DFT results

Formula & Symmetry & Theory & Average volume per atom [Å³ per atom] \\
\hline
Ca2SeF2 & I4/mmm & r²SCAN & 17.6 \\
CsNaH2I4 & I422 & PET-MAD-S 1.6 (machine-learned potential) & 36.7 \\
Ca4CdCuO6 & C2/m & PBEsol & 13.1 \\
KGaGeSe2S2 & C2 & HISS & 27.7 \\